Computed values

Crystal  Space group  Theory  Result
Ba6IrPd  C2/m  r2SCAN+rVV10  elastic constant (C46) -1.0 GPa
NiTaB  P21/m, No. 11  r2SCAN meta-GGA  mean Bader charge (Ta) 1.49 e; mean Bader charge (Ni) -0.36 e; mean Bader charge (B) -1.12 e